[r2SCAN ΔSCF on r2SCAN+rVV10 geometries] OH-terminated m-HfO2(001) (7.6 bridging OH nm⁻²), surface Hf atom (bonded to 6 O, and to Cl of the adsorbate; 1.1 Å below the adsorbate-free surface's top heavy atom) beside reacted HCl (split into Cl (on Hf) and H (on O)), 0.95 nm⁻² coverage (remark: its lab check passed, but had no case like this; its calibration, in a metal, may not carry over; other products may be lower; less sure for a transition metal in a compound): Hf 4f7/2 core-level binding energy (CLBE, from the surface's pre-adsorption vacuum level, aligned to one measured peak) = 21.83 eV